With LAK with a full core hole on r²SCAN geometries, we obtain for an O atom (of a hydroxyl; neighbours Zn at 2.11 Å (which has 4 O), In at 2.28 Å (6 O), In at 2.37 Å (6 O); H at 0.975 Å; 0.97 Å from the defect) at interstitial H (charge +1; as a hydroxyl; nearest metals Zn at 2.5 Å, Zn at 2.5 Å, In at 2.8 Å, In at 2.8 Å and Ga at 2.9 Å) in amorphous InGaZnO4 of low density (5.24 g/cm³) (1 eV broadening, energy scale calibrated to ZnO's measured peak) (remark: such values missed their lab check; a learned potential made the glass; includes a lasting rearrangement of the glass) a photon energy at which the O K-edge absorption cross section first reaches 0.25 Mb of 533.42 eV, a normalized first moment of the O K-edge XAS spectrum over 528–548 eV of 538.89 eV, an O K-edge NEXAFS peak position (1st of 2) of 536.6 eV and an E<sub>peak</sub> (O K-edge XAS, 2nd of 2 peaks) of 539.1 eV.